ordered Ga0.5Al0.5P0.5Sb0.5 (Pmm2); PET-MAD-S 1.6 (machine-learned potential) (remark: without LO-TO splitting); top zone-centre optical mode 392 cm-1
MgCN2 (P63/mmc), +4.5% shear strain between [1-100] and [0001]; r²SCAN (remark: without LO-TO splitting); top zone-centre optical mode 2285 cm-1
Ca2RhCuGa (Imm2); r²SCAN (remark: without LO-TO splitting); top zone-centre optical mode 231 cm-1
β1-Cu3Al, +2% biaxial strain in the (111) plane, other dimensions held; GGA-PBEsol (remark: without LO-TO splitting); top zone-centre optical mode 292 cm-1
Cu2Ga3 (P-3m1); GGA-PBEsol (remark: without LO-TO splitting); top zone-centre optical mode 232 cm-1
ordered CuAlSe0.5S1.5 (C2), +1% uniaxial strain along [010]; r²SCAN (remark: without LO-TO splitting); top zone-centre optical mode 435 cm-1
MnFeIn2 (Fm-3m); PET-OMat-S (machine-learned potential) (remark: without LO-TO splitting); top zone-centre optical mode 191 cm-1
RbBe3ZnPAs2 (Pmm2); GGA-PBEsol (remark: without LO-TO splitting); top zone-centre optical mode 524 cm-1